Simulation summary

formula	symmetry	system	theory	remark	result
Sc5Ru4Au	P4/mmm	-	r2SCAN-L	-	density of states within about 0.2 eV of the Fermi level 0.542 states/eV per atom
orthorhombic Co2Cu5(100) surface	Immm	t_film = 4.9 Å	PBEsol	doubtful	density of states within about 0.2 eV of the Fermi level 0.905 states/eV per atom; spin polarisation near the Fermi level -61.25 %
Pt2CuIn	I4/mmm	-	MS0	-	density of states within about 0.2 eV of the Fermi level 0.277 states/eV per atom; mean Fermi velocity 9.539 10⁵ m/s
tetragonal ScAsTe	P4/nmm	-	v2-sregTM	-	density of states within about 0.2 eV of the Fermi level 0.341 states/eV per atom
monoclinic Ti3Se4(110) surface	C2/m	t_film = 16.6 Å	optB88-vdW	-	density of states within about 0.2 eV of the Fermi level 0.839 states/eV per atom
tetragonal ScRhAu2(100) surface	I4/mmm	t_film = 9.7 Å	HSE06	-	density of states within about 0.2 eV of the Fermi level 0.346 states/eV per atom
orthorhombic LaYPd2In4	Amm2	-	HSE06	-	density of states within about 0.2 eV of the Fermi level 0.500 states/eV per atom
monoclinic Ba5Ga2Bi5(110) surface	C2/m	t_film = 13.4 Å	r²SCAN	-	density of states within about 0.2 eV of the Fermi level 0.367 states/eV per atom
GdFe2B2	I4/mmm	(100) surface, 7.2 Å film	HISS	-	density of states within about 0.2 eV of the Fermi level 0.139 states/eV per atom; spin polarisation near the Fermi level 99.98 %; largest spin moment on one atom 6.965 μB
LaRuIrB2	I-4m2	-	r²SCAN	-	density of states within about 0.2 eV of the Fermi level 0.243 states/eV per atom
CaC6	R-3m	(10-10) surface, 3.7 Å film	r2SCAN+D3(BJ)	-	density of states within about 0.2 eV of the Fermi level 0.098 states/eV per atom
LaYInGa	-	thin film exposing the (110) face, thickness t ≈ 8 Å	PBEsol	-	density of states within about 0.2 eV of the Fermi level 1.226 states/eV per atom
HfCu2Si2	I4/mmm	(100) surface, 7.4 Å film	r2SCAN+SOC	-	density of states within about 0.2 eV of the Fermi level 0.482 states/eV per atom
tetragonal Cu8P	I4/mmm	-	vdW-DF2	-	density of states within about 0.2 eV of the Fermi level 0.292 states/eV per atom
rhombohedral Co3Ag3Cu(11-20) surface	R3m	t_film = 5.3 Å	r²SCAN	-	density of states within about 0.2 eV of the Fermi level 0.515 states/eV per atom; spin polarisation near the Fermi level -42.97 %; largest spin moment on one atom 2.109 μB
monoclinic Ba4Sr2Ca3(010) surface	C2/m	t_film = 7.0 Å	PBEsol	-	density of states within about 0.2 eV of the Fermi level 1.762 states/eV per atom
Rh5Pd	P4/mmm	(110) surface, 7.6 Å film	HSE06	-	density of states within about 0.2 eV of the Fermi level 1.308 states/eV per atom
rhombohedral La4InGa2(10-11) surface	R-3m	t_film = 8.9 Å	PBEsol	-	density of states within about 0.2 eV of the Fermi level 0.809 states/eV per atom
rhombohedral Pt3Zn2(0001) surface	R-3m	t_film = 10.6 Å	HSE06	-	density of states within about 0.2 eV of the Fermi level 0.395 states/eV per atom
tetragonal Ti4SiBi2(101) surface	I4/mcm	t_film = 4.4 Å	PBEsol	-	density of states within about 0.2 eV of the Fermi level 1.472 states/eV per atom
hexagonal Ni2SnSb(11-20) surface	P-6m2	t_film = 7.8 Å	r²SCAN	-	density of states within about 0.2 eV of the Fermi level 0.706 states/eV per atom
TaMo2	P4/mmm	-	HSE06	-	density of states within about 0.2 eV of the Fermi level 0.378 states/eV per atom
orthorhombic Ca2Ir2Ni	Immm	-	v2-sregTM	-	density of states within about 0.2 eV of the Fermi level 0.524 states/eV per atom
Ag3Sn4	C2/m	(001) surface, 16.6 Å film	r²SCAN	doubtful	density of states within about 0.2 eV of the Fermi level 0.374 states/eV per atom